Calculated properties

AlCu in C2/m, No. 12, F at a vacancy of Cu near Cu on Al's site, single substitution at one Al site, Wyckoff 2d, lattice angle β = 125° by DFT-r2SCAN (remark: not checked against measurements) -> formation energy relative to that of off-center F on Al's site, at the 2d Al site -0.71 eV